DFT results

Sn7As18 in R-3m / r2SCAN+rVV10 / magnetization M: 0.0 μ_B/atom
RbLaO(CO3) in P-6m2 / GGA-PBEsol / magnetization M: 0.0 μ_B/atom